Computed values

## baddeleyite-type HfO2, nearest-neighbor S_{O}–S_{O} pair, charge -1, spin 1/2, on the O site with 3 Hf at a mean 2.08 Å and the O site with 3 Hf at a mean 2.08 Å, about C1 symmetry, nucleus: Hf with 7 O at 2.04 to 2.20 Å, 4.02 Å from the atom with the most spin
r2SCAN on HSE06 geometries results
remark: hardly checked against measurements for such a metal; the orbital term is left out, and may be large; the isotropic part lacks core polarization
A_iso(¹⁷⁷Hf): 31.3 MHz
¹⁷⁷Hf anisotropic hyperfine parameter b (A∥ = a + 2b): -0.81 MHz